Simulation summary

At the DFT (PBEsol) level, the point defect Ge_Al (12-fold site) in Sr3Al11 (C2/m, #12) (substitution level 1/22) (remark: doubtful: it relaxed to a cell whose proportions differ from the given one's by over 8%) shows a density of states within about 0.4 eV of the Fermi level of 0.342 states/eV per atom.